Computed values

[RPBE//r2SCAN+rVV10] OH-terminated SiO₂(101) (α-cristobalite, single silanols, 4.9 OH nm⁻²), etch step (*CH2)2(*O)SiF + HCl(g) → (*CH2)2SiClF + *OH (HCl breaking the Si-O back bond; CH2 in place of two of the site's O neighbours), 1.63 nm² cell (remark: r2SCAN+rVV10 missed its lab check on barriers; a higher saddle may lie on the way; the saddle covers only a later part of the step; the saddle covers only part of the step): reaction barrier measured from the adsorbed initial state = 2.23 eV, barrier height relative to the separated reactants = 2.07 eV, activation energy of the reverse reaction = 1.21 eV
[HSE06-D3(BJ)//r2SCAN+rVV10] Si(100)-(2×1), with one Cl on each dimer atom, etch step (*Si)2(*SiCl)GeCl + HCl(g) → (*Si)2GeCl2 + *SiHCl (HCl breaking the Ge-Si dimer bond; Ge in place of the reacting Si atom), 1.18 nm² cell (remark: r2SCAN+rVV10 missed its lab check on barriers; a lower path may exist): reaction barrier with respect to the adsorbed reactant = 2.07 eV, TS energy relative to separated reactants = 1.87 eV, Ea,rev = 1.59 eV